Computed values

Be1 Li2 O2 (Ibam)
functional: DFT (r2SCAN)
volume: 7.8 Å³/atom